Simulation summary

1. a-InGaZnO4 (cooling rate 3 K/ps), O atom (bonded to 2 In and 1 Ga; 3.51 Å from the defect) at interstitial H (charge -1; as H on metal; nearest metals Zn at 1.8 Å, In at 1.9 Å, Zn at 2.5 Å, In at 3.4 Å and Zn at 3.5 Å): DFT (r2SCAN) (remark: not checked against measurements; a learned potential made the glass; usually not the lowest form at this charge; includes a lasting rearrangement of the glass; without the cell's charged background, about 0.2 eV higher per unit of positive charge; with the core hole its sign may differ) O 1s binding energy shift in the initial-state approximation, relative to the O mean in the pristine film -0.02 eV, initial-state contribution to the O 1s binding energy shift, referenced to the same atom with no defect present 0.14 eV